Computed values

compound & case & method & remark & result \\
\hline
a-InGaZnO4 at a low density of 4.75 g/cm³ & Zn atom (bonded to 4 O; 3.24 Å from the defect) at interstitial H (charge -1; as H on metal; nearest metals In at 1.7 Å, Zn at 3.2 Å, Ga at 3.4 Å, Ga at 3.7 Å and Zn at 3.8 Å) & DFT (r2SCAN) & such values missed their lab check; a learned potential made the glass; usually not the lowest form at this charge & quadrupole coupling C_Q of ⁶⁷Zn 31.4 MHz; field-gradient asymmetry η 0.49 \\
elementary step NO* + * → N* + O* on Mo(110) with 10.7 O/nm² pre-adsorbed & cell cross-section 1.12 nm^2 & optB88-vdW//rev-vdW-DF2 & the same calculation in rev-vdW-DF2 missed its lab check on clean surfaces' barriers; the layer rearranges into a higher form than its reference, and a lower one may exist; the layer has a lower arrangement that the search missed; the barrier may be too high, as the path starts above the reactants' lowest state; no saddle was found on the path & energy of the proposed path's top above the adsorbed reactant 0.35 eV; energy of the proposed path's top above the separately adsorbed products 3.49 eV \\
hydroxylated wurtzite ZnO(0001), with 5.6 bridging OH per nm², after replacing 1.8 OH per nm² by F & removal of one surface atom as ZnF2(g), 1.08 nm² cell & rev-vdW-DF2//r2SCAN+rVV10 & not checked against measurements; an upper bound; the polar slab has an unscreened field & removal energy (at the easiest site found, with any ligands taken from the surface) 3.95 eV \\
t-Hf0.5Zr0.5O2:Al (P42/nmc) with 12.5% Al on the cation sublattice and 3.12% charge-compensating V_O on the O sublattice & epitaxially strained to the (001) plane of the polar phase at -2% biaxial strain, in its own lowest-energy orientation, single Hf14Zr14Al4O62 SQS & r2SCAN+rVV10 & the tetragonal cell is distorted, and is tetragonal only on average & mean Born effective charge of Al 3.17 e; mean Born effective charge of Hf 5.16 e; mean Born effective charge of Zr 5.24 e; mean Born effective charge of O -2.55 e \\
α-cristobalite SiO2(101) with 4.9 single silanols per nm² & Cl atom (in Cl3HOTa; bonded to Ta; Cl-Ta 2.26 Å) of the adsorbed product of the step O-TaCl4* + H2O → O-TaCl3(OH)* + HCl (earlier: TaCl5 binds at O-H and loses Cl as HCl), coverage 0.61 per nm² & r2SCAN ΔSCF on r2SCAN+rVV10 geometries & its lab check passed, but had no case like this; the product may have lower forms & core-level Cl 2p3/2 binding energy (from the vacuum level of the adsorbate-free surface, calibrated to one measured line) 205.50 eV \\
CH2-bridged OSG (SiCOH) with CH2 at 25% of the bridging sites (modeled as Si32C16O48H32) & one Ar atom & r2SCAN+rVV10 & not checked against measurements; the glass is a bond-switching model & barrier to permeation (highest point of the easiest path through the glass, relative to the free gas, median over 5 cells) 0.62 eV; barrier to permeation with zero-point energy (highest point of the easiest path through the glass, relative to the free gas, median over 5 cells) 0.64 eV; barrier to diffusion (highest point of the easiest path through the glass, relative to the lowest site, median over 5 cells) 0.86 eV; barrier to diffusion with zero-point energy (highest point of the easiest path through the glass, relative to the lowest site, median over 5 cells) 0.87 eV \\
gas-phase dissociative ionization e⁻ + GeF4(NHMe2) → GeF3(NHMe2) + F⁺ + 2 e⁻ & - & PBE0-D3(BJ)//ωB97X-D3(BJ) & not checked against measurements & thermochemical threshold energy at 0 K 22.54 eV \\
gas-phase reaction Nb(NtBu)I3 → Nb(NtBu)I2 + I & - & ωB97M(2)//PBE0-D3(BJ) & not checked against measurements & bond dissociation enthalpy at 298 K 314.6 kJ/mol \\